Relaxed structures from a DFT study of interstitial H in amorphous In-Al-Zn oxide (In:Al:Zn = 3:1:2)

They can include metastable forms and reference structures, such as a clean host or a free molecule. Learned potentials proposed many of the starting structures, and made any amorphous part.

A periodic cell (Al11HIn33O88Zn22, charge -1), relaxed in r2SCAN:
155
Lattice="12.4054 0 0 0 12.4054 0 0 0 12.4054" pbc="T T T"
Zn 0.869 6.154 0.071
O 2.613 7.2 0.061
Zn 10.967 7.563 0.077
O 8.396 9.456 0.07
O 6.948 12.309 0.061
O 5.209 9.742 0.153
O 1.788 4.51 0.259
In 3.962 5.682 0.395
In 7.763 1.818 0.532
O 8.265 4.037 0.566
In 10.346 4.463 0.679
O 3.73 0.274 0.772
In 6.683 8.349 0.848
O 11.72 9.325 0.754
Zn 0.857 2.832 0.923
In 9.879 10.294 1.194
Zn 10.602 1.051 1.335
In 5.456 11.536 1.272
O 11.425 2.786 1.371
In 3.271 8.886 1.418
O 7.685 6.487 1.542
O 12.063 6.505 1.495
In 3.97 2.345 1.592
O 4.824 7.433 1.663
O 6.144 2.414 1.769
O 0.91 11.454 1.919
O 4.187 4.38 2.047
In 6.779 4.493 2.144
O 8.981 1.753 2.347
O 1.958 1.992 2.261
O 9.954 8.334 2.469
O 4.055 10.511 2.609
O 10.318 11.811 2.55
O 9.998 5.266 2.68
Al 9.028 6.78 2.664
In 12.255 8.378 2.69
In 2.649 12.271 2.657
O 6.844 11.8 2.808
O 1.895 8.502 2.853
O 6.661 8.942 2.924
Zn 12.016 5.491 3.227
Al 5.584 7.567 3.298
O 4.279 1.185 3.416
Zn 6.208 1.259 3.401
Zn 12.09 11.561 3.43
O 5.769 5.861 3.569
Al 4.256 4.986 3.683
In 9.765 3.328 3.79
In 8.881 0.242 3.922
Zn 0.97 2.36 3.909
O 7.756 3.971 3.929
Al 6.903 10.416 3.905
O 12.014 3.743 4.005
O 2.695 5.609 4.135
O 8.454 7.191 4.266
O 11.694 9.807 4.271
O 0.015 6.992 4.374
O 8.568 10.588 4.443
O 0.341 0.611 4.473
Zn 2.174 7.436 4.462
O 4.572 8.051 4.619
O 2.571 11.603 4.61
In 9.732 8.938 4.651
O 7.231 1.066 4.947
In 3.897 10.079 4.864
O 4.671 3.852 4.968
O 10.019 1.61 5.069
Zn 4.005 2.005 5.125
O 5.879 10.558 5.304
O 2.13 2.496 5.544
Zn 6.596 3.997 5.47
O 9.986 4.345 5.808
O 2.232 8.932 5.79
Zn 11.946 4.092 5.926
In 8.793 6.019 5.926
Zn 0.374 9.806 5.944
Zn 11.557 0.828 5.972
In 2.636 4.654 5.997
Zn 5.315 7.13 6.226
In 1.903 0.135 6.253
O 10.099 7.735 6.313
O 6.718 5.794 6.388
In 12.192 7.313 6.591
O 4.867 1.625 6.846
O 0.731 5.324 6.783
O 3.7 6.291 6.836
O 12.401 11.549 6.796
In 6.967 1.115 6.965
O 11.882 2.476 7.083
Zn 6.5 10.285 7.139
In 9.678 2.675 7.188
O 7.56 3.202 7.15
O 3.382 11.033 7.228
O 8.382 9.795 7.33
O 9.007 0.664 7.505
O 5.268 8.736 7.556
In 3.09 8.929 7.725
O 3.018 3.72 7.841
Zn 1.278 2.703 7.946
Zn 9.044 8.121 7.994
O 8.818 6.156 8.103
O 1.706 0.84 8.187
Al 4.339 2.626 8.18
In 9.469 11.226 8.332
O 6.306 11.987 8.285
In 7.051 5.111 8.431
Zn 4.266 12.191 8.449
H 0.747 9.22 8.451
O 11.521 6.668 8.73
In 3.859 5.636 8.807
Zn 0.759 5.669 8.831
O 5.409 3.867 8.875
O 2.23 7.012 8.982
O 1.446 9.64 8.992
In 0.366 11.78 8.972
O 10.034 3.443 9.145
O 5.7 6.603 9.165
O 11.194 10.347 9.16
Al 5.646 8.336 9.279
O 4.06 1.52 9.476
O 1.117 3.934 9.628
Zn 11.369 8.466 9.674
O 11.303 0.772 9.779
In 10.018 5.634 9.876
O 9.448 8.197 9.925
O 6.824 9.479 9.901
O 4.071 8.842 9.983
O 8.78 11.774 10.228
In 11.817 2.736 10.303
Zn 8.594 2.93 10.345
O 7.948 4.837 10.411
In 6.705 12.14 10.401
O 4.541 11.636 10.531
O 3.577 4.894 10.738
In 2.01 8.191 10.682
O 6.922 2.028 10.793
O 1.374 11.86 10.809
Al 8.088 8.72 10.867
Al 10.111 0.235 10.966
In 5.441 3.498 10.953
Al 2.242 3.697 11.138
O 0.051 7.607 11.14
In 2.987 0.755 11.158
Al 4.145 10.099 11.21
O 11.355 4.514 11.269
O 1.245 2.173 11.451
O 7.125 7.345 11.476
O 9.563 1.748 11.712
O 3.74 2.691 11.906
O 9.586 6.288 12.032
O 2.547 9.845 12.03
Al 7.732 5.715 12.056
O 10.879 11.849 12.346
O 5.953 5 12.394
In 0.512 10.936 12.404

A periodic cell (Al11HIn33O88Zn22, charge -1), relaxed in HSE06:
155
Lattice="12.4054 0 0 0 12.4054 0 0 0 12.4054" pbc="T T T"
O 2.643 7.203 0.049
In 0.534 10.949 0.044
Zn 0.917 6.186 0.112
Zn 10.984 7.55 0.076
O 8.414 9.453 0.061
O 6.92 12.325 0.075
O 1.754 4.5 0.216
O 5.222 9.756 0.169
In 3.987 5.696 0.382
In 7.736 1.814 0.554
O 8.269 4.034 0.556
In 10.344 4.445 0.648
O 3.715 0.295 0.805
In 6.696 8.361 0.838
O 11.729 9.343 0.774
Zn 0.848 2.825 0.899
In 9.892 10.298 1.175
Zn 10.568 1.07 1.309
O 11.415 2.791 1.348
In 5.427 11.547 1.272
In 3.278 8.885 1.413
O 7.691 6.488 1.533
O 12.062 6.506 1.49
In 3.951 2.385 1.589
O 4.838 7.452 1.65
O 6.139 2.459 1.769
O 4.103 4.414 2.032
O 0.946 11.475 1.953
In 6.823 4.494 2.147
O 1.934 2.008 2.27
O 8.963 1.75 2.359
O 9.954 8.319 2.458
O 10.312 11.816 2.529
Al 9.038 6.763 2.647
O 4.017 10.514 2.607
O 9.993 5.246 2.652
In 12.23 8.369 2.686
In 2.654 12.33 2.714
O 1.862 8.51 2.798
O 6.79 11.805 2.817
O 6.679 8.944 2.905
Zn 11.987 5.479 3.224
Al 5.619 7.554 3.274
O 4.268 1.325 3.409
Zn 6.181 1.273 3.422
Zn 12.072 11.56 3.424
O 5.779 5.841 3.515
Al 4.246 5.006 3.665
In 9.763 3.311 3.798
In 8.884 0.237 3.921
Zn 0.973 2.352 3.947
O 7.77 3.973 3.938
Al 6.911 10.415 3.895
O 11.979 3.722 3.995
O 2.731 5.696 4.153
O 8.461 7.161 4.249
O 11.664 9.795 4.258
O 12.404 6.986 4.36
Zn 2.108 7.489 4.431
O 8.582 10.578 4.401
O 0.468 0.529 4.51
O 4.637 8.047 4.606
In 9.715 8.912 4.626
O 2.94 11.836 4.704
In 3.953 10.062 4.798
O 7.247 1.053 4.945
O 10.069 1.568 5.039
O 4.647 3.903 4.978
Zn 3.896 2.056 5.158
O 5.913 10.526 5.309
Zn 6.573 3.991 5.461
O 2.062 2.718 5.578
O 2.258 9.028 5.715
O 9.971 4.326 5.811
Zn 11.944 4.07 5.919
In 8.78 5.994 5.916
Zn 11.638 0.832 5.962
In 2.645 4.777 6.011
Zn 0.276 9.716 5.976
Zn 5.332 7.143 6.233
O 10.066 7.712 6.291
O 6.712 5.788 6.39
In 1.936 12.242 6.359
In 12.149 7.281 6.617
O 4.859 1.656 6.84
O 0.703 5.336 6.783
O 12.384 11.479 6.815
O 3.646 6.455 6.896
In 6.946 1.118 6.952
O 11.859 2.464 7.084
O 7.552 3.191 7.135
In 9.665 2.647 7.176
Zn 6.497 10.277 7.163
O 8.388 9.805 7.344
O 3.384 10.946 7.348
O 8.983 0.656 7.494
O 5.272 8.729 7.571
In 3.075 8.811 7.665
Zn 1.355 2.677 7.764
O 3.081 3.793 7.829
Zn 9.037 8.115 7.989
O 1.653 0.804 8.141
O 8.804 6.142 8.091
Al 4.348 2.638 8.19
In 9.446 11.236 8.345
O 6.305 12.011 8.304
In 7.052 5.094 8.429
H 0.748 9.179 8.435
Zn 4.275 12.164 8.502
O 11.505 6.654 8.749
Zn 0.746 5.647 8.846
In 3.86 5.643 8.833
O 5.434 3.846 8.909
O 2.217 6.972 9.039
O 1.451 9.59 8.967
In 0.341 11.77 9.011
O 10.011 3.411 9.122
O 5.699 6.587 9.159
O 11.172 10.362 9.171
Al 5.639 8.321 9.285
O 3.997 1.512 9.454
O 1.141 3.895 9.582
Zn 11.364 8.469 9.694
O 11.299 0.779 9.797
In 10.002 5.609 9.858
O 9.445 8.194 9.918
O 6.827 9.449 9.896
O 4.082 8.821 10.015
In 11.852 2.74 10.217
O 8.769 11.796 10.231
Zn 8.61 2.928 10.38
O 7.957 4.837 10.408
In 6.708 12.196 10.419
O 4.553 11.648 10.568
In 2.019 8.212 10.681
O 6.913 2.035 10.811
O 3.59 4.88 10.751
O 1.373 11.841 10.829
Al 8.091 8.708 10.862
Al 10.11 0.233 10.976
In 5.446 3.506 10.976
Al 2.242 3.685 11.117
In 2.979 0.754 11.177
O 11.304 4.462 11.217
O 0.066 7.642 11.152
Al 4.165 10.094 11.216
O 1.255 2.16 11.431
O 7.132 7.341 11.485
O 9.527 1.71 11.754
O 3.748 2.682 11.902
O 9.598 6.275 12.024
O 2.564 9.845 12.037
Al 7.744 5.714 12.056
O 10.895 11.836 12.335
O 5.96 5.001 12.398

A periodic cell (Al11HIn33O88Zn22, charge -1), relaxed in r2SCAN:
155
Lattice="12.4054 0 0 0 12.4054 0 0 0 12.4054" pbc="T T T"
O 5.979 5.165 0.028
Zn 0.778 6.012 0.011
O 8.451 9.488 0.036
Zn 11.015 7.602 0.064
O 1.785 4.438 0.278
O 2.473 7.2 0.253
O 5.299 9.843 0.252
In 7.696 1.883 0.442
In 3.97 5.819 0.426
O 8.258 4.143 0.528
In 10.338 4.523 0.625
O 3.698 0.295 0.723
O 11.798 9.325 0.76
Zn 0.823 2.765 0.872
In 6.72 8.413 0.901
Zn 10.514 1.137 1.221
In 9.949 10.31 1.161
O 11.392 2.84 1.305
In 5.445 11.652 1.291
In 3.95 2.435 1.495
O 12.061 6.482 1.5
O 7.688 6.587 1.631
In 3.142 8.96 1.554
O 6.168 2.574 1.729
O 4.757 7.575 1.712
O 0.989 11.463 1.893
O 4.169 4.464 2.011
O 1.939 2.004 2.248
In 6.81 4.615 2.167
O 8.908 1.851 2.322
O 9.93 8.394 2.436
O 10.31 11.92 2.443
O 9.937 5.256 2.651
Al 9.082 6.836 2.705
In 12.232 8.332 2.724
O 4.011 10.596 2.707
In 2.668 12.365 2.691
O 6.852 11.842 2.814
O 6.644 8.955 3.033
O 1.84 8.576 3.06
O 4.347 1.321 3.234
Zn 11.965 5.416 3.166
Zn 12.057 11.565 3.31
Zn 6.237 1.401 3.36
Al 5.433 7.695 3.367
O 5.684 5.995 3.62
In 9.755 3.335 3.748
Al 4.213 5.033 3.655
In 8.876 0.303 3.859
Zn 0.937 2.277 3.905
O 11.994 3.679 3.939
Al 7.009 10.456 3.909
O 7.753 4.183 4.069
O 2.706 5.755 4.158
O 11.682 9.853 4.175
O 11.938 6.931 4.347
O 8.695 7.217 4.412
O 8.674 10.647 4.369
O 0.399 0.465 4.508
Zn 2.35 7.596 4.635
O 4.416 8.243 4.728
In 9.807 8.985 4.678
O 3.112 12.225 4.81
O 7.253 1.23 4.907
O 4.558 3.808 4.87
In 4.131 10.395 4.933
O 10.025 1.629 5.006
Zn 3.815 1.817 5.087
O 6.1 10.619 5.379
O 2.039 2.695 5.486
Zn 6.386 3.778 5.517
In 8.502 5.657 5.709
O 10.052 4.312 5.786
Zn 11.514 0.808 5.931
Zn 12.001 3.947 5.871
In 2.694 4.688 5.974
Zn 12.213 9.91 6.125
In 1.636 11.678 6.131
O 1.414 8.328 6.24
Zn 5.318 7.19 6.329
O 6.516 5.702 6.38
In 12.138 6.997 6.431
O 10.74 8.564 6.541
O 4.942 1.745 6.74
O 0.757 5.206 6.765
In 6.926 1.068 6.942
O 3.638 6.406 6.89
O 11.355 11.595 6.998
O 11.885 2.411 7.094
O 7.561 3.282 7.121
O 3.436 10.602 7.056
In 9.668 2.67 7.175
O 8.397 9.772 7.324
Zn 6.516 10.168 7.258
Zn 1.456 2.367 7.431
O 8.871 0.762 7.577
In 2.934 8.573 7.707
O 5.273 8.658 7.712
O 1.616 0.485 7.838
O 3.022 3.662 7.805
O 8.863 6.217 7.796
Zn 9.187 8.131 7.864
Al 4.346 2.561 8.166
In 9.584 11.253 8.168
O 6.199 11.907 8.242
In 7.099 5.093 8.388
Zn 4.167 11.956 8.363
O 11.614 6.717 8.576
In 3.888 5.548 8.827
Zn 0.788 5.612 8.824
O 5.382 3.82 8.894
In 0.154 11.878 8.929
O 10.057 3.534 9.097
O 2.268 6.915 9.063
O 5.746 6.5 9.2
O 1.674 9.524 9.231
O 3.877 1.308 9.258
Al 5.686 8.23 9.429
O 11.22 10.349 9.409
Zn 11.523 8.488 9.615
O 1.217 3.991 9.698
H 1.885 10.369 9.695
O 11.268 0.894 9.786
In 10.043 5.761 9.794
O 9.503 8.049 9.863
O 6.885 9.483 9.927
O 8.812 11.739 10.116
In 11.909 2.843 10.175
Zn 8.657 3.002 10.322
O 8.039 4.985 10.344
O 4.21 8.578 10.336
In 6.724 11.76 10.342
O 4.493 11.469 10.447
O 1.42 11.757 10.654
O 6.967 2.253 10.828
O 3.614 4.966 10.826
In 2.067 8.072 10.795
Al 10.088 0.227 10.922
Al 8.197 8.695 10.854
In 5.499 3.672 11.001
In 3.018 0.703 11.091
O 0.055 7.489 11.104
Al 2.291 3.682 11.152
O 11.351 4.599 11.199
Al 4.178 10.011 11.328
O 1.285 2.117 11.416
O 7.132 7.411 11.489
O 9.53 1.705 11.738
O 3.801 2.664 11.781
Al 7.773 5.79 12.04
O 9.591 6.371 12.075
O 2.566 9.851 12.127
O 10.925 11.836 12.268
In 0.541 10.966 12.355
O 6.87 12.366 12.355

A periodic cell (Al11HIn33O88Zn22, charge -1), relaxed in HSE06:
155
Lattice="12.4054 0 0 0 12.4054 0 0 0 12.4054" pbc="T T T"
O 5.989 5.142 0.013
O 8.454 9.486 0.039
Zn 0.863 6.069 0.116
Zn 11.042 7.579 0.085
O 2.544 7.194 0.235
O 1.762 4.431 0.278
O 5.3 9.833 0.26
In 7.668 1.874 0.443
In 4.021 5.81 0.426
O 8.254 4.132 0.528
In 10.323 4.503 0.61
O 3.695 0.291 0.726
Zn 0.819 2.751 0.846
O 11.807 9.333 0.772
In 6.733 8.411 0.899
In 9.961 10.305 1.145
Zn 10.475 1.153 1.225
O 11.389 2.841 1.29
In 5.432 11.644 1.283
In 3.943 2.423 1.506
O 12.092 6.526 1.54
In 3.18 8.956 1.547
O 7.666 6.574 1.64
O 6.161 2.567 1.745
O 4.781 7.568 1.709
O 0.993 11.47 1.879
O 4.158 4.45 2.001
O 1.939 1.997 2.229
In 6.831 4.598 2.165
O 8.885 1.852 2.344
O 9.923 8.383 2.407
O 10.275 11.922 2.417
O 9.943 5.245 2.628
Al 9.086 6.82 2.671
In 12.261 8.364 2.737
O 4.01 10.592 2.7
In 2.656 12.361 2.696
O 6.834 11.819 2.802
O 1.872 8.541 3.028
O 6.664 8.939 3.021
O 4.329 1.298 3.244
Zn 11.93 5.453 3.201
Zn 12.043 11.599 3.28
Zn 6.227 1.377 3.366
Al 5.467 7.668 3.355
O 5.681 5.965 3.607
Al 4.218 4.996 3.652
In 9.746 3.333 3.758
In 8.87 0.293 3.868
Zn 0.919 2.307 3.877
Al 7.019 10.441 3.897
O 11.967 3.704 3.953
O 7.767 4.19 4.055
O 11.65 9.884 4.135
O 2.72 5.712 4.159
O 11.901 6.987 4.36
O 8.71 7.199 4.384
O 8.681 10.629 4.36
O 0.366 0.51 4.457
Zn 2.432 7.569 4.596
In 9.819 8.953 4.607
O 4.458 8.235 4.713
O 3.062 12.16 4.802
O 7.228 1.151 4.921
O 4.579 3.78 4.867
In 4.157 10.391 4.908
O 9.986 1.633 5.02
Zn 3.801 1.8 5.094
O 6.112 10.572 5.367
O 2.045 2.707 5.452
Zn 6.399 3.856 5.503
In 8.542 5.688 5.721
O 10.022 4.297 5.791
Zn 11.544 0.854 5.902
Zn 11.975 4 5.892
In 2.69 4.676 5.986
Zn 12.021 10.094 6.146
O 1.592 8.236 6.224
In 1.647 11.548 6.167
Zn 5.319 7.182 6.332
O 6.572 5.741 6.375
In 12.229 7.116 6.42
O 10.73 8.597 6.502
O 0.753 5.262 6.735
O 4.887 1.684 6.777
O 3.713 6.291 6.9
In 6.888 1.098 6.95
O 3.493 10.598 7.046
O 11.219 11.724 7.038
O 11.883 2.444 7.088
O 7.529 3.3 7.107
In 9.642 2.659 7.161
Zn 6.506 10.164 7.263
Zn 1.454 2.309 7.355
O 8.385 9.787 7.39
O 8.792 0.818 7.647
In 2.975 8.598 7.73
O 5.264 8.637 7.738
O 1.596 0.446 7.821
O 2.976 3.622 7.813
O 8.872 6.234 7.804
Zn 9.233 8.157 7.877
Al 4.308 2.549 8.182
In 9.52 11.306 8.193
O 6.208 11.904 8.257
In 7.106 5.09 8.384
Zn 4.185 11.973 8.366
O 11.63 6.767 8.554
In 3.904 5.53 8.838
Zn 0.806 5.65 8.786
O 5.362 3.807 8.892
In 0.12 11.906 8.924
O 2.316 6.928 9.048
O 10.037 3.524 9.056
O 5.762 6.483 9.209
O 3.86 1.303 9.289
O 1.71 9.515 9.252
O 11.221 10.358 9.367
Al 5.7 8.208 9.451
Zn 11.546 8.505 9.642
O 1.188 4.059 9.733
H 1.865 10.371 9.71
O 11.266 0.92 9.817
In 10.044 5.765 9.753
O 9.525 8.036 9.888
O 6.895 9.463 9.948
In 11.907 2.873 10.128
O 8.806 11.748 10.145
Zn 8.676 3.021 10.344
O 8.066 5.005 10.332
O 4.23 8.566 10.355
In 6.719 11.721 10.35
O 4.496 11.458 10.457
O 1.405 11.749 10.657
O 3.618 4.958 10.832
In 2.095 8.059 10.788
Al 10.09 0.23 10.94
O 6.974 2.292 10.851
Al 8.211 8.673 10.868
In 5.476 3.652 10.999
In 2.998 0.704 11.103
O 0.092 7.498 11.125
Al 2.276 3.697 11.155
O 11.242 4.565 11.154
Al 4.18 10.004 11.333
O 1.286 2.126 11.381
O 7.137 7.402 11.501
O 9.505 1.679 11.775
O 3.79 2.665 11.801
Al 7.784 5.78 12.04
O 9.59 6.374 12.132
O 2.574 9.835 12.134
O 10.934 11.81 12.255
O 6.83 12.376 12.341
In 0.545 10.96 12.356
